slab model of the monoclinic HfO2 (-111) surface (P21/c, free-standing, 6 cation layers), bare, doped with 2 N for O and 1 O vacancy per 44 Å² cell, dopants in the outermost cation layer
functional: one-shot HSE06 on r2SCAN+rVV10 orbitals and geometries
remark: the same calculation in r2SCAN+rVV10 missed its lab check
ΔE_seg referenced to the centre of the slab (negative favours segregation): -0.490 eV per N

a free-standing (100) film of 6 cation layers cut from polar orthorhombic (Pca21) Hf0.5Zr0.5O2, polar axis c, Hf and Zr in alternate planes, 1×2 cell, bare, doped with 2 N for O and 1 O vacancy per 51 Å² cell, dopants in the outermost cation layer at the face with the lower vacuum level before doping
functional: one-shot HSE06 on r2SCAN+rVV10 orbitals and geometries
remark: the same calculation in r2SCAN+rVV10 missed its lab check; the doped film is only metastable; the doped film is only metastable with the dopants in the middle
ΔE_seg referenced to the centre of the slab (negative favours segregation): -0.478 eV per N